At the r2SCAN level, an Au₂SrSi₂(001) slab (I4/mmm, #139) (terminated by Sr over Si) shows a workfunction of 2.29 eV.